Crystal; Space group; Case; Theory; Result
cubic Ge3As4; No. 220; Ce-on-Ge substitution, substitution level 1/12; r2SCAN meta-GGA; "theoretical maximum bandgap in the neighbourhood of the Fermi energy 0.230 eV; theoretical energy gap between occupied and unoccupied states 0.230 eV"
InGaAl2P4; P3m1; -; HSE06@PBE; theoretical minimum direct band gap 1.925 eV
hexagonal TiNbN2; No. 187; neutral Nb-on-Ti antisite defect, 36-atom cell, μi = μi(pure element); MACE-MPA-0 (machine-learned potential); formation enthalpy 1.23 eV
tetragonal BaMn2Sb2; No. 139; La-on-Ba substitution, substitution level 1/5; DFT (PBEsol); "a-axis length 4.282 Å; unit cell dimension c 13.41 Å; average of the 8 shortest interatomic distances from the doping site 3.463 Å; relative change in mean atomic volume -2.754 %"